Computed values

Q: What does r2SCAN give for CuFNbO₃ (#2)?
A: The ρ_calc is 4.95 g/cc and the cohesive energy per atom is 5.58 eV atom⁻¹.

Task: estimate the r²SCAN+rVV10 result for BBaN₃Sr₂ (#99).
Answer: E_form -1.12 eV atom⁻¹

Q: What does the learned potential PET-OMATPES, at its own relaxed structure and not DFT's give for Eu₂O₄Si (#40)?
A: The volume after relaxation with a machine-learning potential only is 14.45 Å³ per atom, the formation energy E_f from a purely MLIP-based relaxation is -3.189 eV atom⁻¹ and the energy above the convex hull after relaxation with a machine-learned potential alone is -14 meV atom⁻¹.

Task: estimate the PBE result for F₆PbSi (#149).
Answer: ρ_calc 4.67 g/cc, formation energy ΔE_cp relative to the most competing phases -18 meV atom⁻¹ and cohesive energy per atom 4.68 eV atom⁻¹

Task: estimate the r²SCAN+D4 result for Br₃I₂Si₂ (#2).
Answer: V/N 37.9 Å³ per atom

Task: estimate the PBE result for AsTeTh (#139).
Answer: E_form -1.19 eV atom⁻¹

Task: estimate the HSE06 result for BiLiO₂ (#99).
Answer: computed E_g (direct) 2.46 eV

Task: estimate the r2SCAN result for As₂Li₂O₁₂Pd₃ (#10).
Answer: V/N 11.6 Å³ per atom

Q: What does r2SCAN give for Ag₅PrZn (#119)?
A: The ρ_calc is 9.17 g/cc, the formation energy ΔE_cp relative to the most competing phases is 8 meV atom⁻¹ and the D(E_F) is 0.34 per eV per atom.

Task: estimate the r²SCAN+rVV10 result for GeO₄Th (#141).
Answer: ρ_calc 7.14 g/cc, formation energy ΔE_cp relative to the most competing phases 19 meV atom⁻¹ and cohesive energy per atom 6.71 eV atom⁻¹
In the lab, GeO4Th (I41/amd) shows a density of 7.08 g/cm³ (zircon (β), directly measured density).

Task: estimate the r2SCAN result for RbCd3InO5 (P2/m).
Answer: V/N 14.1 Å³ per atom

Task: estimate the r2SCAN result for Ag₂O₄V (#2).
Answer: E_form -1.35 eV atom⁻¹

Task: estimate the r2SCAN result for PbLa2NiO6 (P21/c).
Answer: ρ_calc 7.84 g/cc and cohesive energy per atom 5.65 eV atom⁻¹

Q: What does r2SCAN give for S₄TaTl₃ (#218) (spin-unpolarized)?
A: The ρ_calc is 5.78 g/cc and the cohesive energy per atom is 3.97 eV atom⁻¹.

Q: What does r2SCAN give for trigonal F₆GeK₂?
A: The ρ_calc is 3.50 g/cc, the formation energy ΔE_cp relative to the most competing phases is -76 meV atom⁻¹ and the cohesive energy per atom is 4.21 eV atom⁻¹.
When it is measured, the density is 3.32 g/cm³.

Task: estimate the r2SCAN result for InPtTm (#189) (remark: 4f moments left out).
Answer: net magnetization 0.00 μB/atom

Task: estimate the r²SCAN+rVV10 fit to orders result for CrITe (#109) (transition: Curie).
Answer: θ_CW (fit to energies of magnetic configurations) 521 K, magnon bandwidth from energy mapping 151 meV and spin-wave stiffness D from energy mapping 127 meV Å²

Task: estimate the r2SCAN result for Cu₃Fr₂O₄ (#166).
Answer: ρ_calc 6.51 g/cc and formation energy ΔE_cp relative to the most competing phases 44 meV atom⁻¹

Task: estimate the PBE+U linear response, mean field result for Sr2CrRuO6 (R-3) (transition: Curie).
Answer: mean-field Curie temperature from linear-response theory 708 K

Q: What does r2SCAN give for LiTlHgSe2 (I-4m2)?
A: The ρ_calc is 7.39 g/cc, the formation energy ΔE_cp relative to the most competing phases is 32 meV atom⁻¹ and the cohesive energy per atom is 2.49 eV atom⁻¹.

Q: What does r2SCAN give for Re2Co2BeSi (C2/m)?
A: The E_form is -0.31 eV atom⁻¹.

Q: What does r2SCAN give for GaIrMn₆ (#187)?
A: The maximum local magnetic moment is 3.79 μB, the spontaneous magnetization is 0.76 T, the unsigned degree of spin polarisation at E_F is 24 % and the ferromagnetic stabilization energy relative to the lowest competing magnetic order is -175 meV per magnetic atom.

Q: What does HSEsol give for HgLiTe₂Tl (#119)?
A: The V/N is 28.8 Å³ per atom.

Q: What does r²SCAN+D4 give for Pt2Xe3F14 (P-1)?
A: The ρ_calc is 4.73 g/cc and the formation energy ΔE_cp relative to the most competing phases is 7 meV atom⁻¹.